Relaxed structures from a DFT study of the bcc V(110) / bcc W(110) junction

They can include metastable forms and reference structures, such as a clean host or a free molecule. Learned potentials proposed many of the starting structures, and made any amorphous part.

The stack (V44W40), relaxed in r2SCAN under constraints:
84
Lattice="7.7554 0 0 -2.5852 7.3119 0 0 0 33" pbc="T T F"
V 0.862 1.219 6.5
V 3.447 1.219 6.5
V 6.032 1.219 6.5
V 0 3.656 6.5
V 2.585 3.656 6.5
V 5.17 3.656 6.5
V -0.862 6.093 6.5
V 1.723 6.093 6.5
V 4.309 6.093 6.5
V 0 0 8.606
V 2.585 0 8.606
V 5.17 0 8.606
V -0.862 2.437 8.606
V 1.723 2.437 8.606
V 4.309 2.437 8.606
V -1.723 4.875 8.606
V 0.862 4.875 8.606
V 3.447 4.875 8.606
V 0.862 1.218 10.692
V 3.469 1.21 10.67
V 6.01 1.227 10.669
V 2.58 3.647 10.667
V -0.015 3.675 10.669
V 5.151 3.67 10.673
V -0.847 6.074 10.669
V 1.742 6.079 10.674
V 4.313 6.102 10.667
V 5.393 0.03 12.828
V 0.117 0.171 12.79
V 1.605 2.264 12.789
V 4.084 2.407 12.825
V 6.577 2.661 12.8
V 0.906 4.651 12.827
V -1.772 5.097 12.828
V 0.314 7.087 12.801
V 3.444 4.874 12.904
V 2.081 0.348 14.957
V 4.733 1.216 14.968
V -0.37 2.082 14.957
V 2.202 3.12 14.959
V 4.765 3.937 14.964
V -0.436 4.872 14.968
V 2.117 5.808 14.965
V 4.68 6.624 14.96
W 0.856 1.216 17.049
W 6.019 0.296 17.071
W 3.447 2.136 17.071
W 6.038 3.035 17.071
W 0.859 3.966 17.07
W 3.441 4.872 17.082
W -1.733 5.777 17.071
W 0.843 6.709 17.071
W 2.147 0.302 19.304
W 4.733 1.216 19.3
W -0.436 2.129 19.304
W 2.147 3.042 19.306
W 4.735 3.957 19.304
W -0.437 4.872 19.301
W 2.146 5.787 19.304
W 4.734 6.701 19.306
W 6.025 0.301 21.54
W 0.856 1.216 21.54
W 3.442 2.13 21.54
W 6.027 3.043 21.539
W 0.856 3.959 21.54
W 3.441 4.872 21.54
W -1.729 5.784 21.54
W 0.855 6.7 21.539
W 2.148 0.301 23.788
W 4.734 1.215 23.788
W -0.437 2.129 23.788
W 2.148 3.043 23.788
W 4.734 3.957 23.788
W -0.437 4.871 23.788
W 2.148 5.785 23.788
W 4.734 6.699 23.788
W 6.026 0.301 26.03
W 0.856 1.215 26.03
W 3.441 2.129 26.03
W 6.026 3.043 26.03
W 0.856 3.957 26.03
W 3.441 4.871 26.03
W -1.729 5.785 26.03
W 0.856 6.699 26.03

The stack (V45W40), relaxed in r2SCAN under constraints:
85
Lattice="7.7554 0 0 -2.5852 7.3119 0 0 0 33" pbc="T T F"
V 0.862 1.219 6.5
V 3.447 1.219 6.5
V 6.032 1.219 6.5
V 0 3.656 6.5
V 2.585 3.656 6.5
V 5.17 3.656 6.5
V -0.862 6.093 6.5
V 1.723 6.093 6.5
V 4.309 6.093 6.5
V 0 0 8.606
V 2.585 0 8.606
V 5.17 0 8.606
V -0.862 2.437 8.606
V 1.723 2.437 8.606
V 4.309 2.437 8.606
V -1.723 4.875 8.606
V 0.862 4.875 8.606
V 3.447 4.875 8.606
V 0.869 1.212 10.703
V 3.447 1.219 10.694
V 6.025 1.227 10.703
V 0.014 3.639 10.701
V 5.162 3.645 10.683
V 2.589 3.651 10.693
V -0.853 6.105 10.683
V 1.72 6.099 10.693
V 4.295 6.111 10.701
V 0.896 4.831 12.749
V -1.722 4.875 12.666
V 3.413 4.921 12.749
V 5.123 0.049 12.803
V 7.723 0.017 12.769
V -0.828 2.422 12.768
V 1.771 2.391 12.803
V 4.318 2.471 12.776
V -0.008 7.281 12.776
V 5.248 4.026 14.868
V -0.94 5.729 14.868
V 0.921 0.797 14.976
V 3.449 1.221 14.989
V 5.975 1.647 14.976
V 0.5 3.259 14.986
V 2.916 3.73 14.955
V 1.392 6.023 14.956
V 3.808 6.497 14.987
W 4.77 0.288 17.229
W -0.43 1.222 17.219
W 2.126 2.156 17.229
W 4.703 2.997 17.213
W -0.481 3.993 17.176
W 2.155 4.878 17.228
W 4.792 5.763 17.176
W -0.393 6.759 17.213
W -1.722 4.878 19.434
W 0.864 0.308 19.451
W 3.448 1.222 19.459
W 6.032 2.136 19.451
W 0.854 3.053 19.455
W 3.447 3.966 19.451
W 0.863 5.79 19.451
W 3.457 6.703 19.455
W 4.742 0.307 21.686
W -0.43 1.222 21.687
W 2.154 2.137 21.686
W 4.741 3.051 21.687
W -0.432 3.966 21.687
W 2.155 4.878 21.686
W 4.743 5.79 21.687
W -0.43 6.705 21.687
W 0.863 0.308 23.934
W 3.448 1.222 23.934
W 6.033 2.136 23.934
W 0.863 3.05 23.934
W 3.448 3.964 23.934
W -1.722 4.878 23.934
W 0.863 5.792 23.934
W 3.448 6.706 23.934
W 4.741 0.308 26.176
W -0.43 1.222 26.176
W 2.155 2.136 26.176
W 4.741 3.05 26.176
W -0.43 3.964 26.176
W 2.155 4.878 26.176
W 4.741 5.792 26.176
W -0.43 6.706 26.176

The stack (V44W40, net moment 1.5 μB), relaxed in r2SCAN under constraints:
84
Lattice="7.7554 0 0 -2.5852 7.3119 0 0 0 33" pbc="T T F"
V 0.862 1.219 6.5
V 3.447 1.219 6.5
V 6.032 1.219 6.5
V 0 3.656 6.5
V 2.585 3.656 6.5
V 5.17 3.656 6.5
V -0.862 6.093 6.5
V 1.723 6.093 6.5
V 4.309 6.093 6.5
V 0 0 8.606
V 2.585 0 8.606
V 5.17 0 8.606
V -0.862 2.437 8.606
V 1.723 2.437 8.606
V 4.309 2.437 8.606
V -1.723 4.875 8.606
V 0.862 4.875 8.606
V 3.447 4.875 8.606
V 0.852 1.204 10.721
V 3.469 1.212 10.698
V 6.012 1.232 10.693
V 2.577 3.643 10.687
V -0.013 3.675 10.698
V 5.141 3.661 10.701
V -0.843 6.079 10.693
V 1.738 6.066 10.7
V 4.321 6.112 10.694
V 0.111 0.162 12.835
V 1.613 2.276 12.817
V 6.602 2.634 12.83
V 0.281 7.101 12.83
V 5.375 0.023 12.859
V 4.095 2.408 12.875
V 0.906 4.662 12.876
V 3.439 4.863 12.933
V -1.77 5.077 12.86
V 2.078 0.348 15.014
V 4.736 1.21 15.025
V -0.364 2.075 15.014
V 2.202 3.114 15.009
V 4.771 3.927 15.014
V -0.437 4.868 15.026
V 2.112 5.806 15.013
V 4.681 6.619 15.01
W 6.022 0.289 17.134
W 0.857 1.211 17.11
W 3.448 2.132 17.134
W 6.039 3.03 17.133
W 0.861 3.961 17.133
W 3.442 4.867 17.141
W -1.734 5.773 17.133
W 0.845 6.704 17.133
W 2.149 0.297 19.365
W 4.734 1.211 19.362
W -0.435 2.125 19.365
W 2.148 3.037 19.366
W 4.736 3.952 19.365
W -0.436 4.867 19.362
W 2.148 5.782 19.365
W 4.736 6.697 19.366
W 6.026 0.297 21.601
W 0.857 1.211 21.602
W 3.443 2.125 21.601
W 6.028 3.038 21.6
W 0.857 3.954 21.602
W 3.442 4.867 21.601
W -1.729 5.78 21.602
W 0.855 6.696 21.6
W 2.149 0.297 23.848
W 4.734 1.211 23.848
W -0.436 2.125 23.848
W 2.149 3.039 23.848
W 4.734 3.953 23.848
W -0.436 4.867 23.848
W 2.149 5.781 23.848
W 4.734 6.695 23.848
W 6.027 0.297 26.091
W 0.856 1.211 26.091
W 3.442 2.125 26.091
W 6.027 3.039 26.091
W 0.856 3.953 26.091
W 3.442 4.867 26.091
W -1.729 5.781 26.091
W 0.856 6.695 26.091

One of the parted halves (V45), relaxed in r2SCAN with the first 18 atoms held:
45
Lattice="7.7554 0 0 -2.5852 7.3119 0 0 0 33" pbc="T T F"
V 0.862 1.219 6.5
V 3.447 1.219 6.5
V 6.032 1.219 6.5
V 0 3.656 6.5
V 2.585 3.656 6.5
V 5.17 3.656 6.5
V -0.862 6.093 6.5
V 1.723 6.093 6.5
V 4.309 6.093 6.5
V 0 0 8.606
V 2.585 0 8.606
V 5.17 0 8.606
V -0.862 2.437 8.606
V 1.723 2.437 8.606
V 4.309 2.437 8.606
V -1.723 4.875 8.606
V 0.862 4.875 8.606
V 3.447 4.875 8.606
V 0.862 1.218 10.68
V 3.448 1.219 10.679
V 6.031 1.218 10.678
V 0 3.656 10.679
V 2.586 3.657 10.678
V 5.17 3.655 10.677
V -0.862 6.092 10.679
V 1.724 6.094 10.678
V 4.308 6.093 10.677
V 2.584 0 12.786
V 5.17 0 12.788
V -0.861 2.436 12.786
V 1.723 2.437 12.786
V 4.308 2.437 12.788
V -1.722 4.873 12.787
V 0.861 4.875 12.786
V 3.447 4.874 12.788
V -2.585 7.311 12.787
V 0.862 1.219 14.762
V 3.443 1.219 14.76
V 6.033 1.219 14.759
V 0.001 3.654 14.762
V 2.582 3.656 14.759
V 5.172 3.654 14.759
V -0.861 6.093 14.761
V 1.719 6.095 14.759
V 4.31 6.093 14.757

One of the parted halves (V45, net moment 0.3 μB), relaxed in r2SCAN with the first 18 atoms held:
45
Lattice="7.7554 0 0 -2.5852 7.3119 0 0 0 33" pbc="T T F"
V 0.862 1.219 6.5
V 3.447 1.219 6.5
V 6.032 1.219 6.5
V 0 3.656 6.5
V 2.585 3.656 6.5
V 5.17 3.656 6.5
V -0.862 6.093 6.5
V 1.723 6.093 6.5
V 4.309 6.093 6.5
V 0 0 8.606
V 2.585 0 8.606
V 5.17 0 8.606
V -0.862 2.437 8.606
V 1.723 2.437 8.606
V 4.309 2.437 8.606
V -1.723 4.875 8.606
V 0.862 4.875 8.606
V 3.447 4.875 8.606
V 0.88 1.246 10.717
V 3.474 1.258 10.73
V 6.058 1.257 10.722
V 0.027 3.696 10.73
V 2.612 3.695 10.722
V 5.189 3.683 10.717
V -0.835 6.132 10.722
V 1.742 6.121 10.717
V 4.336 6.133 10.73
V 2.639 0.078 12.848
V 5.22 0.072 12.835
V -0.808 2.516 12.848
V 1.773 2.51 12.835
V -1.674 4.947 12.835
V 3.501 4.953 12.848
V 0.053 0.078 12.868
V 4.362 2.515 12.868
V 0.915 4.953 12.868
V 3.52 1.324 14.89
V 6.08 1.289 14.865
V 2.633 3.726 14.865
V 0.073 3.762 14.89
V -0.813 6.164 14.865
V 4.382 6.2 14.89
V 0.929 1.316 14.971
V 5.237 3.754 14.971
V 1.791 6.191 14.971

One of the parted halves (W40), relaxed in r2SCAN with the first 16 atoms held:
40
Lattice="7.7554 0 0 -2.5852 7.3119 0 0 0 33" pbc="T T F"
W 2.149 0.297 23.848
W 4.734 1.211 23.848
W -0.436 2.125 23.848
W 2.149 3.039 23.848
W 4.734 3.953 23.848
W -0.436 4.867 23.848
W 2.149 5.781 23.848
W 4.734 6.695 23.848
W 6.027 0.297 26.091
W 0.856 1.211 26.091
W 3.442 2.125 26.091
W 6.027 3.039 26.091
W 0.856 3.953 26.091
W 3.442 4.867 26.091
W -1.729 5.781 26.091
W 0.856 6.695 26.091
W 6.026 0.298 17.192
W 0.855 1.212 17.192
W 3.441 2.126 17.192
W 6.027 3.04 17.192
W 0.856 3.954 17.192
W 3.441 4.868 17.192
W -1.729 5.782 17.192
W 0.856 6.696 17.192
W 2.149 0.297 19.355
W 4.734 1.211 19.355
W -0.436 2.125 19.355
W 2.149 3.039 19.354
W 4.734 3.953 19.355
W -0.436 4.867 19.354
W 2.149 5.781 19.355
W 4.734 6.695 19.355
W 6.026 0.297 21.603
W 0.856 1.211 21.603
W 3.441 2.126 21.603
W 6.026 3.039 21.603
W 0.856 3.953 21.603
W 3.441 4.867 21.603
W -1.729 5.781 21.603
W 0.856 6.695 21.603
